Computed values

compound & theory & remark & result \\
\hline
BP(110)/AlAs(110) junction & r2SCAN+rVV10 & - & W_sep 1.58 J m⁻²; minimum atom–atom distance between film and substrate 2.07 Å; interfacial dipole energy 0.98 eV \\
Mg(0001)/V2Se9(110) junction & r2SCAN+rVV10 & - & minimum atom–atom distance between film and substrate 2.52 Å; interfacial dipole energy -0.96 eV \\
TaRu on c-BN(001) & r2SCAN with HSE06 band edges & this method failed its lab check & n-type SBH 3.13 eV; p-type SBH 2.65 eV \\
Pt(001) on SnO2(100) (rutile structure) & r2SCAN+rVV10 & - & vertical distance across the interface 1.45 Å \\
cubic TaN(100)/Ga2S3(010) junction & r2SCAN+rVV10 & this method failed a lab check: work of separation & W_sep 1.24 J m⁻² \\
AuZn/ZnO(0001) Schottky junction & r2SCAN with HSE06 band edges & this method failed its lab check & n-type SBH 0.19 eV; p-type SBH 2.31 eV \\
In0.125Al0.875P/Al0.6875Ga0.3125P on Al0.6875Ga0.3125P(001) & HSE06 with spin–orbit coupling & - & conduction band offset ΔE_c (positive if lower in In0.125Al0.875P) 0.154 eV; valence band offset ΔE_v (positive if lower in Al0.6875Ga0.3125P) -0.044 eV; calculated E_g(In0.125Al0.875P) 2.127 eV; calculated E_g(Al0.6875Ga0.3125P) 2.237 eV \\
ZrB2 on GaN(10-10) & r2SCAN with HSE06 band edges & this method failed its lab check & n-type SBH 0.55 eV; p-type SBH 2.61 eV \\